Computed values

Crystal & Symmetry & Case & Method & Remark & Result \\
\hline
Ba₅Bi₆O₁₈ & P321 & - & r2SCAN, from the optical spectrum & - & Drude plasma frequency 3.62 eV \\
Cs₂KGaF₆ & Fm3̄m & temperature: 300 & Boltzmann equation in PET-MAD, on a structure that the potential relaxed and DFT didn't & - & mean LTC at room temperature (phonon Boltzmann equation, machine-learned force field) 1.40 W/mK; lattice contribution to the thermal conductivity at room temperature, maximum over all directions (Boltzmann transport, machine-learnt potential) 1.40 W/mK; lattice thermal conductivity along the least conductive direction at room temperature (BTE, machine-learned potential) 1.40 W/mK; ratio of maximum to minimum directional lattice thermal conductivity at room temperature from the Boltzmann transport equation with a machine learning interatomic potential 1.00; mean lattice contribution to the thermal conductivity at room temperature with all elements monoisotopic (Boltzmann equation, machine-learnt potential) 1.41 W/mK; average phonon broadening relative to mode frequency at room temperature from the BTE with a machine-learning force field 5.84 % \\
kesterite-type Cu₂ZnSiTe₄ & - & temperature: 600, bands: hse06, carriers: holes, doping: 19 & strained cells' levels (r2SCAN, without spin-orbit coupling) & - & hole deformation potential Ξh 2.2 eV \\
LiAsO₃ (lithium metaarsenate) & R3c & carriers: electrons & a thermal average over PBEsol's bands (fitted to HSE06's) & - & conduction-band conductivity mass m*σ based on HSE06 band energies 0.619 mₑ \\
CuTe₃(110) slab & Im3̄m & - & r2SCAN+rVV10 & perhaps lowered by a distortion & surface energy per unit area 0.32 J m-2 \\
half-Heusler TaIrGe & - & gap: own, wavelength: 365, period: 100, width: 30, height: 150 & r2SCAN with the gap of VASP's r2SCAN, with independent particles & - & film refractive index at 365 nm 4.44; film k at 365 nm 3.18 \\
Mg₃Hf₂N₄ & R3̄m & wavelength: 633, thickness: 10 & PBEsol, for the best-conducting or the mean polarisation & above a zero of ε1 at 1.74 eV that is too damped to count & energy of the first plasmon for the polarisation of highest conductivity or averaged over polarisations 19.81 eV \\
Cs2Si2O3Se2 & P-43m & temperature: 300 & Boltzmann equation in r2SCAN & - & mean phonon thermal conductivity at room temperature calculated with the r2SCAN functional 0.42 W/mK; 300 K lattice thermal conductivity (LTC) in the lowest-κ direction from r2SCAN Boltzmann transport calculations 0.42 W/mK; r2SCAN Boltzmann-transport lattice thermal conductivity anisotropy (highest/lowest direction) at room temperature 1.00; mean relative phonon linewidth at room temperature (BTE, r2SCAN) 4.70 %; fraction of the phonon thermal conductivity carried by interband tunneling at room temperature (r2SCAN BTE) 31.00 % \\
ordered AgIn₀.₅Ga₀.₅TeSe & C2 & temperature: 300 & r2SCAN & - & lattice contribution to the thermal conductivity at room temperature, maximized over direction (Boltzmann equation, r2SCAN functional) 0.76 W/mK; isotropic average of the lattice thermal conductivity tensor at room temperature without isotopic disorder (phonon Boltzmann equation, r2SCAN meta-GGA) 0.70 W/mK; relative weight of four-phonon processes in the scattering of heat-conducting phonons at room temperature (r2SCAN Boltzmann transport) 29.6 %; κ-weighted median phonon MFP (r2SCAN, BTE, 300 K) 17.9 nm; lattice thermal conductivity along the a axis at room temperature from the Boltzmann transport equation with r2SCAN 0.72 W/mK; κL along b at room temperature (r2SCAN, phonon BTE) 0.63 W/mK \\
Co₃Mn₇O₁₁ & P2₁ & - & r2SCAN+U & - & ΔHf -1.70 eV per atom \\
rocksalt sodium hydride & - & - & HSE06 & - & calculated E_gap 4.87 eV \\
Y₆BeI₁₂ & R3̄ & - & r2SCAN & - & volume 39.1 Å³/atom \\